Calculated properties

Q: What does DFT-r2SCAN give for tetragonal La2Zn3InGa4 in P-4m2 (remark: metallic, and in good metals electrons carry most of the heat)?
A: The K/G is 1.81, the longitudinal wave velocity is 4.33 km/s, the S-wave velocity VS is 2.45 km/s, the mean sound velocity vm is 2.72 km/s, the ΘD is 296 K and the minimum lattice thermal conductivity is 0.69 W/m·K.

Q: What does r²SCAN+rVV10 give for C12H8Br2O in Ccc2?
A: The K/G is 2.35, the longitudinal wave velocity is 2.83 km/s, the S-wave velocity VS is 1.48 km/s, the mean sound velocity vm is 1.65 km/s, the ΘD is 216 K and the minimum lattice thermal conductivity is 0.62 W/m·K.

Task: estimate the r²SCAN+U result for monoclinic Mn2TiF8 in C2/m.
Answer: K/G 2.64, longitudinal wave velocity 5.13 km/s, S-wave velocity VS 2.57 km/s, mean sound velocity vm 2.89 km/s, ΘD 375 K and minimum lattice thermal conductivity 1.1 W/m·K

Task: estimate the DFT-r2SCAN result for monoclinic Ag4Au3In2 in C2/m (remark: metallic, and in good metals electrons carry most of the heat).
Answer: K/G 4.84, longitudinal wave velocity 3.28 km/s, S-wave velocity VS 1.32 km/s, mean sound velocity vm 1.50 km/s, ΘD 169 K and minimum lattice thermal conductivity 0.48 W/m·K

Task: estimate the DFT-r2SCAN result for monoclinic Hf5TiC5 in C2/m (remark: metallic, and in good metals electrons carry most of the heat).
Answer: K/G 1.39, longitudinal wave velocity 6.09 km/s, S-wave velocity VS 3.69 km/s, mean sound velocity vm 4.08 km/s, ΘD 514 K and minimum lattice thermal conductivity 1.3 W/m·K

Q: What does r²SCAN+rVV10 give for CuAu-I-type GaSb0.5As0.5?
A: The K/G is 1.60, the longitudinal wave velocity is 4.61 km/s, the S-wave velocity VS is 2.70 km/s, the mean sound velocity vm is 2.99 km/s, the ΘD is 303 K and the minimum lattice thermal conductivity is 0.64 W/m·K.

Q: What does r²SCAN+rVV10 give for monoclinic TiNbTe4 in P2/m (remark: metallic, and in good metals electrons carry most of the heat)?
A: The K/G is 1.44, the longitudinal wave velocity is 3.09 km/s, the S-wave velocity VS is 1.86 km/s, the mean sound velocity vm is 2.05 km/s, the ΘD is 203 K and the minimum lattice thermal conductivity is 0.42 W/m·K.

Task: estimate the r²SCAN+rVV10 result for tetragonal ordered Cd0.5Zn0.5Se in I-42d.
Answer: K/G 2.90, longitudinal wave velocity 4.00 km/s, S-wave velocity VS 1.94 km/s, mean sound velocity vm 2.18 km/s, ΘD 222 K and minimum lattice thermal conductivity 0.51 W/m·K

Task: estimate the DFT-r2SCAN result for cubic ScNiCu4 in F-43m (remark: metallic, and in good metals electrons carry most of the heat).
Answer: K/G 2.77, longitudinal wave velocity 5.29 km/s, S-wave velocity VS 2.61 km/s, mean sound velocity vm 2.93 km/s, ΘD 372 K and minimum lattice thermal conductivity 1.1 W/m·K

Q: What does r²SCAN+rVV10 give for orthorhombic La4SiSbN in Cmcm (remark: metallic, and in good metals electrons carry most of the heat)?
A: The K/G is 2.43, the longitudinal wave velocity is 4.14 km/s, the S-wave velocity VS is 2.13 km/s, the mean sound velocity vm is 2.39 km/s, the ΘD is 233 K and the minimum lattice thermal conductivity is 0.50 W/m·K.

Q: What does DFT-r2SCAN give for hexagonal Y2PtAs2 in P63mc (remark: metallic, and in good metals electrons carry most of the heat)?
A: The K/G is 2.25, the longitudinal wave velocity is 4.52 km/s, the S-wave velocity VS is 2.39 km/s, the mean sound velocity vm is 2.67 km/s, the ΘD is 283 K and the minimum lattice thermal conductivity is 0.65 W/m·K.

Q: What does DFT-r2SCAN give for LaV2Fe9 in R-3m (remark: metallic, and in good metals electrons carry most of the heat)?
A: The K/G is 1.95, the longitudinal wave velocity is 5.40 km/s, the S-wave velocity VS is 2.98 km/s, the mean sound velocity vm is 3.32 km/s, the ΘD is 409 K and the minimum lattice thermal conductivity is 1.1 W/m·K.

Task: estimate the DFT-r2SCAN result for orthorhombic La3Ga3Ge in Imm2 (remark: metallic, and in good metals electrons carry most of the heat).
Answer: K/G 1.43, longitudinal wave velocity 4.25 km/s, S-wave velocity VS 2.56 km/s, mean sound velocity vm 2.83 km/s, ΘD 284 K and minimum lattice thermal conductivity 0.59 W/m·K

Task: estimate the DFT-r2SCAN result for CuAu-ordered Ga0.5Al0.5N in P-4m2.
Answer: K/G 1.68, longitudinal wave velocity 8.77 km/s, S-wave velocity VS 5.05 km/s, mean sound velocity vm 5.61 km/s, ΘD 754 K and minimum lattice thermal conductivity 2.1 W/m·K

Q: What does DFT-r2SCAN give for triclinic Hf2ON2 in P1?
A: The K/G is 2.08, the longitudinal wave velocity is 5.94 km/s, the S-wave velocity VS is 3.22 km/s, the mean sound velocity vm is 3.59 km/s, the ΘD is 458 K and the minimum lattice thermal conductivity is 1.3 W/m·K.

Task: estimate the DFT-r2SCAN result for tetragonal TiFeIr4Zn2 in P4/mmm (remark: metallic, and in good metals electrons carry most of the heat).
Answer: K/G 2.20, longitudinal wave velocity 5.14 km/s, S-wave velocity VS 2.73 km/s, mean sound velocity vm 3.05 km/s, ΘD 379 K and minimum lattice thermal conductivity 1.0 W/m·K

Task: estimate the DFT-r2SCAN result for cubic YScF6 in Fm-3m.
Answer: K/G 2.44, longitudinal wave velocity 6.94 km/s, S-wave velocity VS 3.57 km/s, mean sound velocity vm 4.00 km/s, ΘD 451 K and minimum lattice thermal conductivity 1.1 W/m·K

Q: What does DFT-r2SCAN give for orthorhombic ZrAgInGa in Pmmm (remark: metallic, and in good metals electrons carry most of the heat)?
A: The K/G is 1.97, the longitudinal wave velocity is 4.58 km/s, the S-wave velocity VS is 2.52 km/s, the mean sound velocity vm is 2.81 km/s, the ΘD is 313 K and the minimum lattice thermal conductivity is 0.75 W/m·K.

Q: What does DFT-r2SCAN give for Li2S in Pnma?
A: The K/G is 1.84, the longitudinal wave velocity is 6.37 km/s, the S-wave velocity VS is 3.57 km/s, the mean sound velocity vm is 3.98 km/s, the ΘD is 487 K and the minimum lattice thermal conductivity is 1.3 W/m·K.

Q: What does DFT-r2SCAN give for triclinic NaYbP2S6 in P-1?
A: The K/G is 1.84, the longitudinal wave velocity is 3.72 km/s, the S-wave velocity VS is 2.09 km/s, the mean sound velocity vm is 2.32 km/s, the ΘD is 245 K and the minimum lattice thermal conductivity is 0.55 W/m·K.

Task: estimate the DFT-r2SCAN result for Ta4FeRh in P4/mcc (remark: metallic, and in good metals electrons carry most of the heat).
Answer: K/G 3.31, longitudinal wave velocity 4.57 km/s, S-wave velocity VS 2.12 km/s, mean sound velocity vm 2.39 km/s, ΘD 280 K and minimum lattice thermal conductivity 0.76 W/m·K

Task: estimate the r²SCAN+rVV10 result for C2H6ClCuSe in P21/c.
Answer: K/G 2.10, longitudinal wave velocity 3.05 km/s, S-wave velocity VS 1.65 km/s, mean sound velocity vm 1.84 km/s, ΘD 242 K and minimum lattice thermal conductivity 0.69 W/m·K

Task: estimate the DFT-r2SCAN result for TbRuAsO in P4/nmm (remark: metallic, and in good metals electrons carry most of the heat).
Answer: K/G 2.19, longitudinal wave velocity 4.59 km/s, S-wave velocity VS 2.45 km/s, mean sound velocity vm 2.73 km/s, ΘD 320 K and minimum lattice thermal conductivity 0.82 W/m·K

Q: What does r²SCAN+rVV10 give for trigonal InCrTe2 in P-3m1 (remark: metallic, and in good metals electrons carry most of the heat)?
A: The K/G is 2.08, the longitudinal wave velocity is 3.30 km/s, the S-wave velocity VS is 1.78 km/s, the mean sound velocity vm is 1.99 km/s, the ΘD is 196 K and the minimum lattice thermal conductivity is 0.42 W/m·K.

Q: What does DFT-r2SCAN give for hexagonal Ti6PtAl2 in P-62m (remark: metallic, and in good metals electrons carry most of the heat)?
A: The K/G is 1.96, the longitudinal wave velocity is 6.15 km/s, the S-wave velocity VS is 3.39 km/s, the mean sound velocity vm is 3.77 km/s, the ΘD is 439 K and the minimum lattice thermal conductivity is 1.1 W/m·K.

Q: What does r²SCAN+U give for NiNb2O6 in P321?
A: The K/G is 2.12, the longitudinal wave velocity is 7.53 km/s, the S-wave velocity VS is 4.05 km/s, the mean sound velocity vm is 4.52 km/s, the ΘD is 605 K and the minimum lattice thermal conductivity is 1.8 W/m·K.

Task: estimate the r²SCAN+rVV10 result for orthorhombic BaMgSnSb2 in Cmc21 (remark: metallic, and in good metals electrons carry most of the heat).
Answer: K/G 1.72, longitudinal wave velocity 3.36 km/s, S-wave velocity VS 1.92 km/s, mean sound velocity vm 2.14 km/s, ΘD 199 K and minimum lattice thermal conductivity 0.39 W/m·K

Q: What does DFT-r2SCAN give for ziesite (Cu2V2O7)?
A: The K/G is 2.64, the longitudinal wave velocity is 5.58 km/s, the S-wave velocity VS is 2.80 km/s, the mean sound velocity vm is 3.14 km/s, the ΘD is 394 K and the minimum lattice thermal conductivity is 1.1 W/m·K.

Q: What does r²SCAN+U+rVV10 give for monoclinic C5H11MnNO6 in Cc?
A: The K/G is 2.89, the longitudinal wave velocity is 4.65 km/s, the S-wave velocity VS is 2.26 km/s, the mean sound velocity vm is 2.54 km/s, the ΘD is 361 K and the minimum lattice thermal conductivity is 1.2 W/m·K.

Task: estimate the DFT-r2SCAN result for tetragonal Nb5Mo4Pd in P4/mmm (remark: metallic, and in good metals electrons carry most of the heat).
Answer: K/G 3.37, longitudinal wave velocity 5.63 km/s, S-wave velocity VS 2.59 km/s, mean sound velocity vm 2.92 km/s, ΘD 340 K and minimum lattice thermal conductivity 0.92 W/m·K

Q: What does DFT-r2SCAN give for orthorhombic Pd6Au5Bi in Immm (remark: metallic, and in good metals electrons carry most of the heat)?
A: The K/G is 4.14, the longitudinal wave velocity is 3.67 km/s, the S-wave velocity VS is 1.57 km/s, the mean sound velocity vm is 1.77 km/s, the ΘD is 206 K and the minimum lattice thermal conductivity is 0.58 W/m·K.

Task: estimate the DFT-r2SCAN result for Rb3Co(CN)6 in P21/c.
Answer: K/G 3.05, longitudinal wave velocity 3.26 km/s, S-wave velocity VS 1.56 km/s, mean sound velocity vm 1.75 km/s, ΘD 193 K and minimum lattice thermal conductivity 0.48 W/m·K